DFT results

| Formula | Symmetry | System | Theory | Remark | Result |
|---|---|---|---|---|---|
| galena (PbS) | - | phosphorus dopant on a sulfur site | DD-RSH-CAM | this method missed its lab check | most positive stable charge 0.00 e; lowest stable charge state -1 e |
| hydroxylated anatase TiO$_2$(001) surface (4.7 terminal OH/nm²) | - | O atom (in C2H7O3Ti; bonded to C and Ti, and to Ti of the surface) of the adsorbed product of the step O-Ti(OMe)3* + H2O → O-Ti(OH)(OMe)2* + MeOH (earlier: Ti(OMe)4 monomer binds at O-H and loses OMe as MeOH), θ = 0.78 nm⁻² | r2SCAN on r2SCAN+rVV10 geometries | the real surface's full reconstruction is left out; the product may have lower forms | net Bader charge of the oxygen atom in the ground state -1.19 e; Bader atomic charge q(O) in the core-hole final state, hole charge counted -0.73 e; Bader electron gain ΔN of the adsorbate in response to core ionization (overestimates the transferred charge) 0.28 |
| V_O near the GeO$_2$/Ge(001) interface | - | z = 2.7 Å into a-GeO$_2$ (z = 0 at interface 1), bonding neighbors: 2 Ge | DFT (r2SCAN) | one site in one model; shallow levels aren't counted | defect charge stable across the Ge bandgap 0.00 e |
| O vacancy near the interface of amorphous Al$_2$O$_3$ on bixbyite In$_2$O$_3$(001) | - | at a depth of 4.8 Å inside the bixbyite In$_2$O$_3$, measured from interface 2, with 4 In nearest neighbours | hybrid DFT (HSE06) | one site in one model; this method missed its lab check | Fermi-contact term A$_{iso}$ for In-115, atom of highest spin density, q = +1 2286.0 MHz |
| MoN | Pnma | Zr migration by the vacancy mechanism, on Mo's site, paired with a vacancy of Mo, axes b < c < a | RPBE on r2SCAN geometries | the same calculation in r2SCAN missed its lab check; the perfect host can distort, which makes this less sure; a structure wasn't relaxed in its final electronic state | activation energy for diffusion with a frozen-in vacancy concentration 2.57 eV |
| amorphous InGaZnO$_4$ cooled from the melt at 3 K/ps | - | Ga atom (bonded to 4 O; 3.78 Å from the defect) at an O vacancy holding one H (charge -1; as H on metal; the missing O was bonded to 1 In, 1 Ga and 1 Zn; nearest metals Ga at 1.6 Å, In at 1.9 Å, Zn at 1.9 Å, Ga at 3.2 Å and In at 3.5 Å) | LAK on r2SCAN geometries | such values missed their lab check; a learned potential made the glass; metals trap two of the electrons, and in HSE06 such forms are almost never as stable as charge +1; includes a lasting rearrangement of the glass | ⁷¹Ga C_Q 24.6 MHz |
| HF$_2$⁻-mediated Si–N bond breaking in the Si(OH)$_3$-NHSiH$_3$ cluster model of silicon nitride in water | - | extra explicit waters: 2, etchant: 1 M, mechanism: associative | PBE0-D3(BJ)/SMD//B3LYP-D4 | this method missed its lab check; ωB97M-V's Si-N barriers are far below those from measured etch rates | overall free-energy barrier ΔG‡ (25 °C, largest climb from the reactants or any earlier minimum) 49.7 kJ mol⁻¹; common logarithm of the transition-state theory (TST) rate per bond per second in 1 molar etchant at 25 °C 4.1 |
| fluorine-on-oxygen substitutional defect in Ga$_2$O$_3$ (amorphous) | - | site: O, original bonds: O–Ga 1.83 Å, O–Ga 1.90 Å, O–Ga 1.93 Å | HSE06 (relaxed in HSE06) | a learned potential made the glass; not checked against measurements; one site in one model | Fermi level, counted upwards from the conduction band minimum, at which the ion takes two electrons and parts into a neutral O vacancy and a distant ion (charge +1) -0.24 eV |
| reaction Ir(EtCp)(cod)* → Ir(cyclo[CCH2CH2CHCHCH2CH2CH])(EtCp)* + H* on Ir(211) precovered with 1.1 (EtCp) per nm² | - | 1.82 nm² cell, cod: 1,5-cyclooctadiene | harmonic transition-state theory on RPBE//rev-vdW-DF2 | the layer rearranges into a higher form than its reference, and a lower one may exist; an adsorbate's ring lies on the surface, and has nearly left its metal; the barrier may be far too high, as the path may not begin at the reactant's lowest pose; the search may have missed a lower arrangement of the layer; may be too fast, as any rise to the separated fragments isn't counted; the reactant is unbound in this method, so this means little | log10(k$_1$/s⁻¹), forward step, T = 200 °C 2.0; log10(k$_1$/s⁻¹), forward step, T = 300 °C 4.0; log10(k$_1$/s⁻¹), forward step, T = 400 °C 5.3 |
| OH on Se's site in free-standing monolayer WSe2 (2H) under 2% biaxial compression | - | - | r2SCAN+rVV10 | not checked against measurements | formation energy when neutral (from O2 gas, H2 gas and solid Se) -0.61 eV |
| GaN(10$\bar{1}$0) with NH$_2$ and H coadsorbed on all surface Ga and N sites, respectively (one per site) | - | reaction N-GaMe2* + N2H4 → N-GaMe(NHNH2)* + CH4 (co-reactant's ligand exchange; following N-H* + GaMe3 → N-GaMe2* + CH4; the grafted Ga is bonded to one N and one NH2 of the surface), 0.99 nm² supercell | rev-vdW-DF2//r2SCAN+rVV10 | not checked against measurements | ΔE$_{ads}$ of the pre-reaction complex (negative when bound) -0.56 eV; overall reaction energy ΔE (isolated reactants → isolated products) -0.76 eV; reaction energy ΔE$_r$ before product desorption, referenced to the separated reactants -0.91 eV; desorption energy E$_{des}$ of the gaseous product 0.16 eV |
| uncovered (110) face of tungsten | - | surface W atom (bonded to 10 W, and to 3 C of the adsorbate; 0.1 Å above the adsorbate-free surface's top heavy atom) beside intact adsorbed Mo(C6H6)2, θ = 0.88 nm⁻² | RPBE ΔSCF on r2SCAN+rVV10 geometries | its lab check passed, but had no case like this; partly dissociated, with a bond stretched by over 18% | E$_B$(W 4f7/2) (E$_F$ = 0, calibrated to one experimental line) 31.28 eV; E$_B$(W 4f7/2) − E$_B$(substrate W 4f7/2) -0.11 eV |
| In-Ga-O in the amorphous phase (In:Ga at. ratio 1:5) | - | O atom (bonded to 3 Ga; 3.40 Å from the defect) at an O vacancy holding one H (charge +1; as H on metal; the missing O was bonded to 1 In and 2 Ga; nearest metals Ga at 1.8 Å, In at 2.3 Å, Ga at 3.0 Å, Ga at 3.6 Å and Ga at 3.7 Å) | LAK on r2SCAN geometries | such values missed their lab check; a learned potential made the glass; includes a lasting rearrangement of the glass | NQCC C_Q for ¹⁷O 4.74 MHz |
| the reaction Ta(CH3)3Cl2* → Ta(CH3)2Cl2* + CH3* on Al-terminated Al3Ta(110) precovered with 17.2 Al per nm² | - | 1.4 nm² cell | rev-vdW-DF2 | this method missed its lab check on clean surfaces' barriers; it binds differently on the clean surface; DFT didn't follow the whole path; the clean surface's value is doubtful | ΔE$_a$,app (covered − clean), with gas-phase reference states 0.41 eV |
| ligand-exchange pathway from Sn(C$_2$H$_5$)$_2$(CH$_3$)$_2$ + Zn(C$_2$H$_5$)$_2$ to Sn(C$_2$H$_5$)$_3$(CH$_3$) + Zn(C$_2$H$_5$)(CH$_3$) in the gas phase | - | - | ωB97X-D3(BJ) | - | ΔS$_r$(T = 298 K, P = 1 bar) -3.3 J/(mol K); zero-point energy correction to the reaction enthalpy -0.4 kJ mol⁻¹ |
| quartz (SiO$_2$) | P3$_2$21, no. 154 | phosphorus–tin complex (P$_{\mathrm{Si}}$–Sn$_{\mathrm{Si}}$), net magnetization 0 μB (q = +1), 1 μB (q = 0) | HISS | such values missed their lab check | Franck–Condon relaxation energy in charge state +1 after a vertical transition from charge state 0 2.33 eV; Franck–Condon relaxation energy in charge state 0 after a vertical transition from charge state +1 1.95 eV |
| amorphous oxide with a metal composition of In:Ga:Zn = 1:3:6 | - | O atom (neighbours Ga at 1.83 Å (which has 4 O), Zn at 1.98 Å (4 O), Zn at 2.02 Å (4 O), Zn at 2.27 Å (4 O); 2.4 Å from the defect) at interstitial H (charge -1; as H on metal; nearest metals Zn at 1.7 Å, Zn at 1.8 Å, Zn at 1.9 Å, Zn at 2.4 Å and Ga at 3.1 Å) | LAK ΔSCF on r2SCAN geometries | not checked against measurements; a learned potential made the glass; usually not the lowest form at this charge; includes a lasting rearrangement of the glass; without the cell's charged background, about 0.2 eV higher per unit of positive charge | O 1s core-level shift (CLS) from the mean O binding energy in the pristine film -0.16 eV |
| uncovered (110) face of tantalum | - | surface Ta atom (bonded to 10 Ta, and to C of the adsorbate; level with the adsorbate-free surface's top heavy atom) beside the adsorbed product of the step GaMe3 → GaMe2* + Me*, θ = 0.81 nm⁻² | PBEsol ΔSCF on r2SCAN+rVV10 geometries | its lab check passed, but had no case like this; the product may have lower forms | E$_B$(Ta 4f7/2) (E$_F$ = 0, calibrated to one experimental line) 22.03 eV; E$_B$(Ta 4f7/2) − E$_B$(substrate Ta 4f7/2) 0.46 eV |
| acetic acid adsorbed on amorphous Si3N4 with 4.3 F and 4.3 NH per nm² | - | adsorbed as the whole molecule, 0.86 per square nanometre | RPBE-D3//r2SCAN+rVV10 | not checked against measurements; one small patch, and a learned potential made the glass; the surface is metastable, as it has a lower form; at best metastable, as a reacted form is lower in r2SCAN+rVV10 | E$_{ad}$ (negative values indicate attraction to the surface) -0.70 eV |
| MFM capacitor at V = 0 (film: Pca21 Hf$_{0.5}$Zr$_{0.5}$O$_2$ (001), both electrodes: TiN (111) with Ti termination) | - | 8 cation planes thick, ordered alloy, rock-salt TiN strained to fit the film, single domain, polarization counted from cubic fluorite, with Sn in place of all the outermost cations at its top interface, polarized toward the top interface | r2SCAN+rVV10 | not checked against measurements; an interface reacted | fraction of the bulk out-of-plane polarization retained at the center of the film 111 % |
| adsorbed CHOH on Mo(321) with preadsorbed C$_6$H$_6$ at 1.2 per nm² | - | surface cell area 1.67 nm² | rev-vdW-DF2 | - | d(C_ads–Mo_surf), shortest 2.10 Å; d(O_ads–Mo_surf), shortest 2.30 Å; d_C–H of the adsorbed species 1.10 Å; d_C–O of the adsorbed species 1.45 Å; d_O–H of the adsorbed species 0.99 Å |
| MgZnO2 (Pmc21) with H on 1.56% of the O sites (6.6×10²⁰ cm⁻³) | - | ordered alloy, periodic array of neutral dopants, site beside 2 Mg and 2 Zn, at the undoped r2SCAN lattice, site symmetry m, no spin-orbit coupling | TASK on r2SCAN geometries | not checked against measurements; another form is close in energy, and other methods may prefer it | electron Fermi energy (E$_F$ − E$_c$) from the unperturbed host band structure at the same carrier concentration 0.687 eV; Fermi-level DOS of the undoped crystal in the rigid-band approximation (RBA) at the same electron density n 1.6e+21 per eV per cm³ |
| elementary step ZrCl$_4$(ads) + AlI$_3$(ads) → AlClI$_3$(ads) + ZrCl$_3$(ads) on Al-terminated D0_23 ZrAl$_3$(110) | - | - | rev-vdW-DF2 | a lower path, on which other bonds change too, may exist; a much lower path may exist; further bonds break past the saddle | length of the breaking Zr-Cl bond in the transition state 4.35 Å; d$_{TS}$(Cl-Al), forming bond 2.86 Å; transition-state imaginary-mode wavenumber with immobile slab atoms, sign dropped 68 1/cm; Bader charge on the adsorbate in the transition state (net) -2.42 e; ZPE correction to the forward barrier -0.02 eV |
| amorphous oxide with a metal composition of In:Ga:Zn = 1:1:2 | - | O atom (bonded to 1 Ga and 2 Zn; to 1 In, 1 Ga and 1 Zn without the defect; 2.45 Å from the defect) at an O vacancy (charge 0; the missing O was bonded to 1 In and 2 Zn; nearest metals Zn at 1.9 Å, Zn at 2.0 Å, Ga at 2.7 Å, In at 2.7 Å and Zn at 3.5 Å) | DFT (r2SCAN) | such values missed their lab check; a learned potential made the glass | NQCC C_Q for ¹⁷O 5.64 MHz; η$_Q$ 0.41 |
| La at the Mo(110)/α-Al$_2$O$_3$(0001) coincidence interface with Al-terminated α-Al$_2$O$_3$ | - | ground-state solute site, one solute per 0.77 nm² of interface, lattice-matched at 11:4 surface cells with a 7.1° twist, Al$_2$O$_3$ strained by 2.4% and -3.9% | DFT (r2SCAN) | an idealized interface, with no sites tried inside the Al2O3; a lower, rearranged form isn't counted | distance between the lanthanum solute and its closest oxygen neighbor 2.16 Å; distance between the lanthanum solute and its closest molybdenum neighbor 2.85 Å; q$_{Bader}$ of the La solute 1.65 e; Voronoi atomic volume of segregated La 16.5 Å3 |
| TaC | Fm$\bar{3}$m, no. 225 | Br bound to the Ta vacancy, V_Ta-trapped Br, 5 Ta/9 C coordination, host C relaxed away from lattice sites, V_Ta formation counted, Br delivered by HBr with H$_2$ evolved, pure Ta reference | RPBE on rescaled r2SCAN geometries | not checked against measurements | dissolution energy neglecting zero-point vibrations 9.46 eV; ΔE$_{sol}$ (with r2SCAN ZPE correction) 9.48 eV |
| AlI3 adsorbed on Al-terminated θ-CuAl2(001) precovered with 1.1 iPr-amd per nm² | - | 1.83 nm² cell, iPr-amd: N,N'-diisopropylacetamidinate | r2SCAN+rVV10//rev-vdW-DF2 | the same calculation in rev-vdW-DF2 missed its lab check on clean surfaces; the surface itself rearranges | adsorption energy, with more negative values meaning stronger binding -2.32 eV |
| HfZrO4 | Pc | Al on Zr's site next to N on O's site, polar orthorhombic phase, Hf and Zr in alternate (001) planes, charge +3, at a 3-fold site of O, C1 symmetry, local vibrational mode: the highest of 2 | RPBE at r2SCAN's lattice | its lab check passed, but had no case like this | harmonic wavenumber ν̃ 1113 1/cm |
| NiAl | Pm$\bar{3}$m, no. 221 | chromium dopant on a nickel site | RPBE on r2SCAN geometries | not checked against measurements | heat of solution of chromium (references: bulk Cr and bulk Ni) 1.61 eV |
| GaP | - | gallium self-interstitial, net magnetization 0 μB (q = +3), 1 μB (q = +2) | DD-r2SCAN | such values missed their lab check | vertical transition energy for radiative electron capture, initial charge state +3 1.96 eV; vertical defect-to-conduction-band transition energy, initial charge +2 2.22 eV; E$_{em}$^vert (h⁺ capture, initial q = +2) 0.14 eV; vertical photoionization energy for hole emission from charge state +3 0.40 eV |
| amorphous In-Ga oxide (In:Ga = 2:1) | - | In atom (bonded to 6 O; 3.34 Å from the defect) at an O vacancy (charge 0; the missing O was bonded to 3 In; nearest metals In at 1.6 Å, In at 1.9 Å, In at 2.3 Å, In at 3.3 Å and In at 3.5 Å) | HSE06 on r2SCAN geometries | such values missed their lab check, which had only other elements; a learned potential made the glass | C_Q (e²qQ/h) of ¹¹⁵In 232 MHz |
| SiGe (F-43m) with Mg on 6.25% of the Ge sites (1.5×10²¹ cm⁻³) | - | ordered alloy, periodic array of neutral dopants, at the undoped r2SCAN lattice, no spin-orbit coupling | TASK on r2SCAN geometries | not checked against measurements | dopant scattering strength for holes 0.36 eV from the band edge at scattering vector 0.80 Å⁻¹, as rms matrix element times cell volume 230 eV Å³ |